With DFT (PBEsol), we obtain for In6P4SbAs [C222] an atomic volume of 27.2 A^3/atom. Calculations on B substituting for Ge in HfGeO4 [C2/c] (1 in 4) with TPSS yield a total spin moment per cell of 1 μ_B and a largest local magnetic moment (spin contribution) of 0.164 μ_B. With DFT-LDA, we obtain for a neutral Y vacancy defect (Vac_Y) (site 1 of 3) in rhombohedral Y5Zr3N8 [R-3m] (relative to the pure elements, supercell of 32 atoms) (remark: doubtful: it includes the strain energy of another functional's geometry) an energy of formation of 6.17 eV. Calculations on the (010) surface of Sc3Cu [Immm] (4.8 Å film) with hybrid DFT (HSE06) yield an E_vac − E_F of 3.41 eV. Calculations on the (100) surface of tetragonal Nb8Ni [I4/mmm] (4.8 Å thick layer) with r²SCAN+rVV10 (remark: doubtful) yield a density of states within about 0.2 eV of the Fermi energy of 1.203 states/eV per atom. With MACE-MPA-0 (machine-learned potential), we obtain for Pb3Sn3Te5Se [C2/m] a B_0 of 38 GPa. With r²SCAN+SOC, we obtain for a neutral Sn-on-Zn antisite in a sheet of SnZnSeTe (36-atom cell, from the pure elements) (remark: doubtful: it includes the strain energy of another functional's geometry) an energy of formation of 1.14 eV. With hybrid DFT (HSE06), we obtain for the (010) surface of monoclinic Ca2ZnNAs [P2_1/m] (3.8 Å thick layer) an average nearest-neighbor distance of 2.154 Å, a z_max − z_min of the slab's atomic positions of 2.496 Å and a minimum interatomic distance of 1.909 Å. Calculations on Ca2Pd3Pt3Al4 [Cmmm] with DFT (r2SCAN) yield a B_0 of 131 GPa. Calculations on tetragonal V8W [I4/mmm] with PET-OMat-S (machine-learned potential) yield an atomic volume of 13.7 A^3/atom. Calculations on LiLa2ReO6 [P21/c] with DFT (PBEsol) yield a density of states within about 0.4 eV of the Fermi energy of 0.376 states/eV per atom and a near-E_F spin polarization of 76.39 %. With optPBE-vdW, we obtain for the (11-20) surface of rhombohedral Ga4AlAs4Sb [R3m] (4.1 Å thick layer) an ionization energy of 5.35 eV. Calculations on tetragonal VMnAl2 [P4/mmm] with DFT (PBEsol) yield a density of states within about 0.4 eV of the Fermi energy of 0.714 states/eV per atom, a near-E_F spin polarization of -5.54 % and a largest local magnetic moment (spin contribution) of 2.347 μ_B. Calculations on a Mo atom occupying a W lattice site (Mo_W) in cubic TiTa6W [Pm-3] (substitution level 1/4) with r²SCAN+SOC yield a substitution energy E_sub of -0.01 eV. With DFT (PBEsol), we obtain for a neutral La-on-Y antisite defect (La_Y) in rhombohedral LaYAsSb [R3m] (periodic cell with 28 atoms) a density of states within about 0.4 eV of the Fermi energy of 0.198 states/eV per atom. With r²SCAN+SOC, we obtain for the (101) surface of tetragonal Nb2Cu [I4/mcm] (5.7 Å thick layer) a density of states within about 0.2 eV of the Fermi energy of 1.121 states/eV per atom. With hybrid DFT (HSE06), we obtain for monoclinic Hg8MgCdSe8Te2 [C2] (remark: doubtful: it includes the strain energy of another functional's geometry) an E_mix (ref. Hg4CdSe4Te and Hg4MgSe4Te, both Imm2) of 0.021 meV/atom. With DFT (r2SCAN), we obtain for tetragonal Sc2HfGa5 [I4mm] a unit cell dimension a of 6.322 Å and a lattice parameter c of 7.155 Å. With SevenNet-l3i5 (machine-learned potential), we obtain for monoclinic strontium orthogermanate [P2_1/m] an atomic volume of 16.3 A^3/atom. With hybrid DFT (HSE06), we obtain for the (100) surface of orthorhombic aluminum arsenate [Cmmm] (6.0 Å thick layer) (remark: doubtful: it includes the strain energy of another functional's geometry) a specific surface energy of 2.24 J/m². With hybrid DFT (HSE06), we obtain for a neutral Hg vacancy defect (Vac_Hg) (site 2 of 2) in monoclinic Cd2HgS3 [Cm] (relative to the pure elements, supercell of 36 atoms) (remark: doubtful: it includes the strain energy of another functional's geometry) an energy of formation of 3.95 eV. Calculations on the (110) surface of orthorhombic LiSb3O4Cl2 [Amm2] (5.6 Å thick layer) with hybrid DFT (HSE06) (remark: doubtful: the cell's symmetry or starting geometry may have kept it from a lower structure) yield an ionization energy of 5.83 eV. Calculations on the (001) surface of orthorhombic Ti5VGa6 [Immm] (11.7 Å thick layer) with r²SCAN+D3(BJ)-ATM yield a specific surface energy of 1.74 J/m². With N12, we obtain for cubic BaSrCoWO6 [F-43m] (remark: not the ground state) a density of states within about 0.4 eV of the Fermi energy of 0.373 states/eV per atom, a near-E_F spin polarization of -81.53 % and a largest local magnetic moment (spin contribution) of 2.525 μ_B.